DFT results

monoclinic BaPt4Ge (space group C2/m, monoclinic) was studied in DFT-r2SCAN, where its mean Bader effective charge Q_B of Ba equals 1.35 e, its mean Bader effective charge Q_B of Pt equals -0.50 e and its mean Bader effective charge Q_B of Ge equals 0.67 e.